Within r2SCAN+rVV10, the reaction InMe3 → InC2H6* + CH3* (InMe3 = trimethylindium) on amorphous Al2O3 with 7.2 OH/nm² (A = 1.11 nm² per cell) (remark: one patch of a glass that a learned potential made; the slab has a lower form) is found to have a dTS(In–C) of the bond cleaved in the reaction of 2.27 Å and a minimum possible magnitude of the transition state's imaginary frequency of 73 cm⁻¹.